Computed values

| Crystal | Symmetry | System | Method | Remark | Result |
|---|---|---|---|---|---|
| Ir(chd)* + O* → Ir* + cyclo[CH(O)CHCH2CH2CHCH]* on Ir(100) | - | chd: 1,3-cyclohexadiene | harmonic transition-state theory on rev-vdW-DF2 | this method missed its lab check on barriers; the saddle is only one stage's, and another may be higher; DFT didn't follow the whole path | log10 of the forward rate constant in s⁻¹ at 200 °C, per site at unit coverages -11.2; log10 of the forward rate constant in s⁻¹ at 300 °C, per site at unit coverages -7.2; log10 of the forward rate constant in s⁻¹ at 400 °C, per site at unit coverages -4.4; log10 of the site-normalized backward rate constant in s⁻¹ at unit coverages, 300 °C -2.3 |
| a-In-Ga-O (cation ratio In:Ga = 1:5) | - | Ga atom (bonded to 5 O; 2.72 Å from the defect) at interstitial H (charge -1; as H on metal; nearest metals Ga at 1.5 Å, In at 2.2 Å, Ga at 2.7 Å, Ga at 3.1 Å and Ga at 3.2 Å) | LAK on r2SCAN geometries | such values missed their lab check; a learned potential made the glass; usually not the lowest form at this charge | NQCC C_Q for Ga-71 28.4 MHz |
| α-Al2O3 | R-3c | C on Al's site next to Mg on Al's site, charge +3, spin 3/2, about C1 symmetry, nucleus: O with 4 Al at 1.88 to 2.07 Å, 4.46 Å from the atom with the most spin | DD-PBE0 on HSE06 geometries | the ground state is unsure | ¹⁷O A_iso -11.1 MHz; anisotropic part b of the ¹⁷O hyperfine interaction (A∥ = a_iso + 2b) -11.7 MHz; ¹⁷O NQCC -1.81 MHz; net unpaired spin inside the atomic Voronoi polyhedron 0.202 electrons |
| a single S adatom on bare wurtzite ZnO(10-10) | - | - | transition-state theory on r2SCAN+rVV10 | this method missed its lab check on barriers; assumes that the spin changes freely along the path | k_hop per path along the easiest direction (T = 25 °C) 5.7e-09 s⁻¹; k_hop per path along the easiest direction (T = 100 °C) 0.00011 s⁻¹; k_hop per path along the easiest direction (T = 250 °C) 9.4 s⁻¹; k_hop per path along the easiest direction (T = 400 °C) 5100 s⁻¹ |
| m-zirconium(IV) oxide | - | H_i–Sc_Zr, charge 0, atom: O with 3 Zr at 2.15 to 2.24 Å and 1 Sc at 2.16 Å, 2.2 Å from the defect | PBEsol ΔSCF on r2SCAN geometries | such values missed their lab check | O 1s core-level shift relative to the same site in the perfect crystal -0.21 eV; O 1s core-level shift with respect to the site-averaged pristine bulk value 0.01 eV |
| diamond(001)-2×1 with H on all other surface sites | - | reaction BH3(g) → BH2* + H* (dissociative adsorption) at the two atoms of one dimer (bare C and bare C), 1.01 nm² cell | HSE06-D3(BJ)//r2SCAN+rVV10 | not checked against measurements | adsorption energy of the reactant before it reacts (negative values mean binding) -0.11 eV; energy of the product relative to the separated reactants -3.89 eV |
| Q³ α-cristobalite SiO2(101) surface (4.9 SiOH nm⁻²) | - | band of the torsion of SeH bonded to Hf (one mode per cell) at the reacting site after the step O-HfCl3* + H2Se → O-HfCl2(SeH)* + HCl (earlier: HfCl4 binds at O-H and loses Cl as HCl), 1.6 nm² cell | HSE06-D3(BJ) | not checked against measurements; the product may have lower forms; less sure, as it couples to atoms that were held | IR intensity per cell with the field normal to the surface 0.0 km/mol |
| oxygen vacancy with an added hydrogen atom near the interface of Al2O3 deposited on Al0.25Ga0.75N(0001) | - | 0.8 Å into the amorphous Al2O3 from interface 1, the Ga face, (0001), of Al0.25Ga0.75N against Al2O3 | HSE06 | one site in one model | net spin magnetic moment in charge state +1 0.00 μB; nearest-neighbor distance of the H atom, to Ga, charge state +1 1.667 Å; IAO atomic charge of H for the defect in charge state +1 -0.19 e |
| gas-phase dissociative ionization e⁻ + MnCp(CO)(OH2) → MnCp(CO) + H2O⁺ + 2 e⁻ | - | - | r2SCAN-D4//ωB97X-D3(BJ) | not checked against measurements; a ground state's spin is unsure | minimum energy thermochemically required for the reaction at 0 K 12.57 eV |
| (Be, Sn) co-doped layered hexagonal AlN with 16.7% Be and 16.7% Sn on the cation sites, layers held flat | - | stress-free, one quasi-random Al32Be8Sn8N48 cell | HSE06 on r2SCAN+rVV10 geometries | not checked against measurements | valence band edge relative to the wurtzite VBM, with levels aligned at the anions 1.30 eV; CBM relative to wurtzite CBM (aligned at the anions) 0.27 eV |
| wurtzite AlN | P63mc | Hf on Al's site next to a vacancy of Al, charge +1, spin 3/2, about Cs symmetry, nucleus: Al with 4 N at 1.87 to 1.88 Å, 1.87 Å from the atom with the most spin, mean of 2 alike | PBEsol on HSE06 geometries | the ground state is unsure; the isotropic part lacks core polarization | isotropic ²⁷Al HFCC -8.16 MHz; ²⁷Al dipolar hyperfine coupling b (A_∥ = a_iso + 2b) 0.35 MHz |
| AlCl3 adsorbed on Al-terminated RuAl(100) carrying 2.5 preadsorbed C2H5C5H4 per nm² | - | 1.61 nm² cell | rev-vdW-DF2 | the search may have missed a lower arrangement of the layer | net Bader charge of the adsorbate -0.45 e; adsorbate-induced work function change 0.36 eV; highest harmonic vibrational frequency of the adsorbate 454 cm-1 |
| adsorbed CH3Cl on Al-terminated Ni2Al3(10-11) | - | - | detailed balance with unit sticking on optB88-vdW//rev-vdW-DF2 | the same calculation in rev-vdW-DF2 missed its lab check on binding energies | log10 of the rate constant for desorption in s⁻¹ at 200 °C 10.1; log10 of the rate constant for desorption in s⁻¹ at 300 °C 10.8; log10 of the rate constant for desorption in s⁻¹ at 400 °C 11.2 |
| aqueous cleavage of the Si-O bond of Si(OH)3-OC(O)CH3 (a cluster model of deposited SiO2) by water (helped by H3PO4) | - | 3 further explicit waters, etchant at 1 mol/L, associative path | r2SCAN-D4/SMD//B3LYP-D4 | this method missed its lab check | relative Gibbs energy of the pre-reactive complex (25 °C, separated reactants as zero) 3.9 kJ mol⁻¹; ΔG of the first intermediate (adduct) vs. separated reactants at 25 °C 29.6 kJ mol⁻¹; Gibbs free energy of the second intermediate (adduct) relative to the separated reactants at 25 °C 23.3 kJ mol⁻¹; free energy at 25 °C of the third activated complex (cleavage of the Si-O bond) with the separated reactants taken as zero 35.7 kJ mol⁻¹; G_rel of the product complex (25 °C, reference: infinitely separated reactants) -15.4 kJ mol⁻¹ |
| Zn grain-boundary diffusion in fcc Rh along the Σ5 (310)[001] symmetric tilt boundary | - | - | r²SCAN | this method missed its lab check; may depend on the cell's width | E_m(Zn_i) along [1-30], interstitial or interstitialcy 0.86 eV |
| a single V adatom on Pd(100) | - | - | transition-state theory on RPBE with PBEsol's prefactor | the same calculation in r2SCAN+rVV10 missed its lab check on barriers; the adatom is metastable, as it's lower once it enters or rearranges the surface; the program warned about an electronic state; the slab's magnetism may be an artefact | k_hop per path along the easiest direction (T = 25 °C) 7.3e-11 s⁻¹; k_hop per path along the easiest direction (T = 100 °C) 3e-06 s⁻¹; k_hop per path along the easiest direction (T = 250 °C) 0.54 s⁻¹; k_hop per path along the easiest direction (T = 400 °C) 440 s⁻¹ |
| W-site P in amorphous W2C | - | mean over sites | RPBE on r2SCAN geometries | not checked against measurements; a learned potential made the glass; only 2 sites gave a value; sites were chosen for an easy hop of the host's atom | defect-pair binding energy with a neighbouring V_W (positive: attractive, negative: repulsive) -0.66 eV |
| Ga vacancy with added 2 H near the interface of Al2SiO5 on GaN(0001) | - | 3.5 Å into the GaN from interface 1, the Ga face, (0001), of GaN against Al2SiO5 | HSE06 | one site in one model | net spin magnetic moment in charge state +2 1 μB; maximum on-site spin moment from Hirshfeld partitioning, on N, charge state +2 0.42 μB |
| adsorbed NbCl5 on Si-terminated NbSi2(10-12) carrying 9.8 pre-adsorbed H per nm² | - | 1.53 nm² cell | rev-vdW-DF2 | the surface itself rearranges; the layer rearranges into a higher form than its reference, and a lower one may exist | closest Nb(ads)–Si(surf) contact 2.50 Å; shortest Nb(adsorbate)–Nb(surface) bond length 3.38 Å; closest Cl(ads)–Nb(surf) contact 2.52 Å; closest Cl(ads)–Si(surf) contact 2.23 Å; d_max(Nb-Cl) within the adsorbate 2.62 Å |
| rutile tin(IV) oxide | P4_2/mnm, No. 136 | In_Sn–In_Sn, charge 0, spin 1, about Cs symmetry, nucleus: Sn with 6 O at 2.01 to 2.16 Å, 5.13 Å from the atom with the most spin | HSE06 | the isotropic part lacks core polarization | ¹¹⁹Sn isotropic hyperfine parameter 61.3 MHz; A_dip(¹¹⁹Sn) (A∥ = A_iso + 2A_dip) 2.94 MHz |
| clean Ge(001)-2×1 | - | band of the bend of GeH bonded to three Ge (2 modes per cell) at the reacting site after the step PH3(g) → PH2* + H* (at the two atoms of one dimer (bare Ge and bare Ge)), 2.6 nm² cell | GGA-PBEsol | not checked against measurements; the product may have lower forms; rough, from few k-points | IR band intensity per simulation cell (sum over both field directions parallel to the surface) 1100 km/mol |
| wurtzite BeO | P63mc | B on Be's site next to interstitial H, in its lowest form at each charge | HSE06 | not checked against measurements | algebraically smallest eigenvalue of P_ij, the elastic dipole tensor, in the 0 charge state (positive if the crystal expands) 2.7 eV; intermediate eigenvalue of the elastic dipole tensor in charge state 0 (positive for lattice expansion) 3.7 eV; P_1 in the 0 charge state (elastic dipole principal values ordered P_1 ≥ P_2 ≥ P_3, positive for dilatation of the crystal) 11.6 eV |
| H/Si(001)-(2×1) with rebonded SB-type steps | - | reaction H* + H* → H2(g) (recombinative desorption) at the two atoms of the upper terrace's last dimer (Si-H and Ge-H), 4.73 nm² cell | r2SCAN+rVV10 | not checked against measurements | energy of reaction to the separated products 1.80 eV; reaction energy with products still adsorbed 1.76 eV; desorption energy of the gaseous product 0.04 eV |
| Ti-site Ir in amorphous TiN | - | mean over sites | PBEsol on r2SCAN geometries | not checked against measurements; a learned potential made the glass; only 1 site gave a value; sites were chosen for an easy hop of the host's atom | defect-pair binding energy with a neighbouring V_Ti (positive: attractive, negative: repulsive) 0.02 eV; vacancy-hop activation energy relative to Ti self-diffusion (migration barrier difference minus binding energy) -0.16 eV |
| TaN | P-62m | P trapped at a vacancy of N | r2SCAN+rVV10 on rescaled r2SCAN geometries | not checked against measurements; the small cell strains the interstitial, raising its energy | base-10 logarithm of the number of vacancies per host atom needed to bind half of the phosphorus atoms at 100 °C -56.3; base-10 logarithm of the number of vacancies per host atom needed to bind half of the phosphorus atoms at 400 °C -31.0; base-10 logarithm of the number of vacancies per host atom needed to bind half of the phosphorus atoms at 800 °C -19.3 |
| the reaction WO2Cl2* → WO2Cl* + Cl* on Si-terminated tetragonal WSi2(112) precovered with 7.2 H per nm² | - | 1.24 nm² cell | harmonic transition-state theory on RPBE//rev-vdW-DF2 | the layer rearranges into a higher form than its reference, and a lower one may exist; the saddle has no imaginary mode on a rigid slab; may be too fast, as any rise to the separated fragments isn't counted | log10 of the forward rate constant in s⁻¹ at 200 °C 7.6; log10 of the forward rate constant in s⁻¹ at 300 °C 8.6; log10 of the forward rate constant in s⁻¹ at 400 °C 9.2 |
| hydroxylated anatase TiO2(001) slab with 4.7 terminally bound OH per nm² of surface | - | C atom (bonded to H and 2 N; C-N 1.33 Å) of intact adsorbed 1,2,4-triazole, coverage 0.78 per nm² | PBEsol ΔSCF on r2SCAN+rVV10 geometries | the real surface's full reconstruction is left out | C 1s binding energy (referenced to the vacuum level of the adsorbate-free surface, calibrated to one measured line) 292.29 eV |
| a-In-Zn-O (cation ratio In:Zn = 1:1) | - | Zn atom (neighbours O at 1.93, 1.97 and 2.20 Å; H at 1.59 Å; nearest metal Zn at 2.78 Å; 1.59 Å from the defect) at an O vacancy with one H 2.2 Å away (charge -1; as H on metal; the missing O was bonded to 2 In and 1 Zn; the metals nearest to the vacant site are In at 1.6 Å, In at 1.8 Å, Zn at 2.3 Å, In at 3.2 Å and In at 3.3 Å) | LAK ΔSCF on r2SCAN geometries | not checked against measurements; a learned potential made the glass; the structure isn't a minimum in HSE06; it may ionize in a larger cell; metals trap two of the electrons, and in HSE06 such forms are almost never as stable as charge +1; without the cell's charged background, about 0.2 eV higher per unit of positive charge | ΔE_B(Zn 2p) with respect to the pristine-film Zn average 0.33 eV |
| OH-terminated amorphous InGaZnO4 (6.9 OH nm⁻²) | - | band of the bend of OH bonded to Ga (mixed with the Mo-O stretch of OH bonded to Mo; one mode per cell) at the reacting site after the step O-MoO2Cl* + H2O → O-MoO2(OH)* + HCl (earlier: MoO2Cl2 binds at O-H and loses Cl as HCl), 1.2 nm² cell | rev-vdW-DF2 | such values missed their lab check in r2SCAN+rVV10; one small patch, and a learned potential made the glass; the product may have lower forms | harmonic normal-mode frequency 830 cm-1 |
| hafnium(IV) oxide | Pca2_1, No. 29 | Zr_Hf–Ti_Hf, charge +1, spin 1/2, about C1 symmetry, nucleus: Hf with 7 O at 2.03 to 2.26 Å, 2.26 Å from the atom with the most spin | HSE06 | hardly checked against measurements for such a metal; a lower, rearranged state exists; the electron may be partly the host's own; the isotropic part lacks core polarization | A_iso(¹⁷⁷Hf) -9.46 MHz; dipolar ¹⁷⁷Hf hyperfine coupling constant T (A∥ = a_iso + 2T) 0.29 MHz |
| SiH3N(CH3)2 adsorbate on tetragonal MoSi2(112) (Si termination) precovered with CO at 8.1 nm⁻² | - | 1.24 nm² cell | r2SCAN+rVV10//rev-vdW-DF2 | the same calculation in rev-vdW-DF2 missed its lab check on clean surfaces; the surface itself rearranges; the layer rearranges into a lower form than its reference; the layer has a lower arrangement that the search missed; may include a further rebuilding of the surface | adsorption energy E_ads (negative = bound) -0.41 eV |
| 4H-carborundum | - | Mg_Si–As_Si, 4H polytype, charge -1, on the Si site with 4 C at 1.88 to 1.89 Å | r²SCAN | such values missed their lab check | initial-state chemical shift of the carbon 1s binding energy for one atom 1.2 Å from the centre of the defect, referenced to the perfect lattice -0.72 eV; C 1s binding-energy shift from the defect-free crystal in the initial-state approximation (average of 2 atoms 2.5 Å from the defect center) 0.48 eV; C 1s binding energy shift from the defect-free crystal in the initial-state approximation, for one atom 2.6 Å from the defect centre (lower value of 2 site types at this distance) -1.65 eV; initial-state C 1s core-level binding energy shift relative to the pristine crystal for an atom 2.6 Å from the defect center (higher value of 2 inequivalent site types at that distance) -1.55 eV; Si 2p binding-energy shift from the defect-free crystal in the initial-state approximation (average of 2 atoms 2.7 Å from the defect center) -0.48 eV; initial-state chemical shift of the carbon 1s binding energy for one atom 3.3 Å from the centre of the defect, referenced to the perfect lattice 0.40 eV |